Calculated properties

Q: What does PBEsol give for cubic lanthanum copper antimonide (La₃Cu₃Sb₄) (I4̄3d) (+1.5% biaxial strain in (110), no Poisson relaxation)?
A: The onset of strong absorption (10 per μm) is 1.096 eV, the reflectance at 589 nm is 54.46 %, the refractive index at 589 nm is 4.403, the extinction coefficient at 589 nm is 3.079, the refractive index at 193 nm is 1.153 and the extinction coefficient at 193 nm is 2.216.

Q: What does HSE06 give for monoclinic calcium lead aluminum oxide (CaPbAl₂O₅) (Cm)?
A: The onset of strong absorption (10 per μm) is 3.806 eV, the reflectance at 589 nm is 14.18 %, the refractive index at 589 nm is 2.208, the extinction coefficient at 589 nm is 0.000, the refractive index at 193 nm is 2.396 and the extinction coefficient at 193 nm is 0.982.

Q: What does r2SCAN+rVV10 give for B20 GeRu?
A: The onset of strong absorption (10 per μm) is 0.783 eV, the reflectance at 589 nm is 53.55 %, the refractive index at 589 nm is 5.121, the extinction coefficient at 589 nm is 2.576, the refractive index at 193 nm is 2.560 and the extinction coefficient at 193 nm is 2.611.

Task: estimate the r2SCAN result for HfGeO4 (Cmmm) (-2.4% biaxial strain in the (100) plane).
Answer: onset of strong absorption (10 per μm) 5.703 eV, reflectance at 589 nm 12.36 %, refractive index at 589 nm 2.084, extinction coefficient at 589 nm 0.000, refractive index at 193 nm 2.657 and extinction coefficient at 193 nm 0.559

Task: estimate the GAM result for monoclinic zinc lead mercury selenide (ZnPbHg₆Se₈) (Pm).
Answer: onset of strong absorption (10 per μm) 1.589 eV, reflectance at 589 nm 30.80 %, refractive index at 589 nm 3.219, extinction coefficient at 589 nm 0.898, refractive index at 193 nm 1.865 and extinction coefficient at 193 nm 1.782

Q: What does r2SCAN+D3(BJ) give for hexagonal ordered Ga₀.₅Al₀.₅Se (P6̄m2)?
A: The onset of strong absorption (10 per μm) is 3.117 eV, the reflectance at 589 nm is 23.76 %, the refractive index at 589 nm is 2.901, the extinction coefficient at 589 nm is 0.059, the refractive index at 193 nm is 1.853 and the extinction coefficient at 193 nm is 2.303.

Q: What does HSE06 give for monoclinic GeO₈SnZn₄ (C2/m)?
A: The onset of strong absorption (10 per μm) is 4.993 eV, the reflectance at 589 nm is 9.182 %, the refractive index at 589 nm is 1.869, the extinction coefficient at 589 nm is 0.000, the refractive index at 193 nm is 2.040 and the extinction coefficient at 193 nm is 0.287.

Task: estimate the r2SCANh result for Zn2Cd2SeTe3 (Amm2).
Answer: onset of strong absorption (10 per μm) 3.019 eV, reflectance at 589 nm 22.66 %, refractive index at 589 nm 2.805, extinction coefficient at 589 nm 0.172, refractive index at 193 nm 1.852 and extinction coefficient at 193 nm 2.119